First-principles data

Compound; Space group; Theory; Lowest optical phonon at the zone centre (negative if imaginary) [cm⁻¹]; Mean lattice thermal conductivity at 300 K [W/(m K)]; Lattice thermal conductivity across the c axis at 300 K [W/(m K)]; Lattice thermal conductivity along the c axis at 300 K [W/(m K)]; Mean lattice thermal conductivity at 300 K with a single isotope of each element [W/(m K)]
Cd2HgSe2Te; P3m1; PBEsol; 23.65; 1.782; 1.888; 1.569; 1.794